First-principles data

When CaIn₂P₂ (P6₃/mmc) is calculated with r2SCAN, the mean on-site force constant Φii of Ca is 68 N/m, the mean on-site force constant Φii of In is 116 N/m and the mean on-site force constant Φii of P is 126 N/m. When Cl₃CuK₂ (Pnma) is calculated with r2SCAN+rVV10, the mean on-site force constant Φii of K is 37 N/m, the mean on-site force constant Φii of Cu is 45 N/m and the mean on-site force constant Φii of Cl is 56 N/m.